DFT results

When Ti2Ni2SiGe in P-4m2 is calculated with PBE (remark: doubtful: it includes the strain energy of another functional's geometry), the energy of mixing from TiNiSi and TiNiGe in the F-43m structure is 0.167 meV/atom.